DFT results

Compound & Space group & Functional & Mass density [g cm⁻³] & Formation energy ΔE_cp relative to the most competing phases [meV atom⁻¹] & Cohesive energy (E_coh) [eV per atom] \\
\hline
ScTa3N6 & P1, triclinic & r²SCAN & 8.51 & 87 & 7.00 \\
KCuZnTiSe3S & Ama2, orthorhombic & r²SCAN & 3.89 & 42 & 3.76 \\